First-principles data

crystal  space group  theory  E_f [eV per atom]
Y5MgS6  C2/m  DFT-r2SCAN  -2.13
LiYI3  P2_1/m, No. 11  r2SCAN+rVV10  -1.39
Sc5Al4  P6_3/mcm, No. 193  DFT-r2SCAN  -0.40
Ni5Pt6Ga  Cmmm  DFT-r2SCAN  -0.24
Hf2Rh2BiSb  Pm  DFT-r2SCAN  -0.90
Mg2Rh  Cmcm, No. 63  DFT-r2SCAN  -0.40
La5Bi  Cmmm  DFT-r2SCAN  -0.36
CrGeWO6  P4_2nm, No. 102  r2SCAN+U  -2.15
CoTi2Te4  C2/m, No. 12  DFT-r2SCAN  -0.64
Cu3Sn3S8  R-3m  DFT-r2SCAN  -0.43
Zr6GeAs3P2  C2/m, No. 12  DFT-r2SCAN  -1.30
GdMnFeGe2  I-4m2, No. 119  DFT-r2SCAN  -0.50